DFT results

beta-Ga$_{2}$O$_{3}$, point defect Ce$_{\mathrm{Ga}}$, octahedral Ga site, charge +1
functional: r2SCAN
Ce–O distance to the 3 nearest O neighbors: 2.15 Å
Ce–O bond-stretching force constant (3 nearest O neighbours): 9.4 eV/Å²
d(Ce–O) for the 4th nearest O atom: 2.27 Å
k$_{stretch}$(Ce–O) for the 4th nearest O: 5.8 eV/Å²
Ce–O distance (5th to 6th nearest O atoms): 2.32 Å
radial spring constant between cerium and the 5th to 6th closest oxygen atoms: 4.5 eV/Å²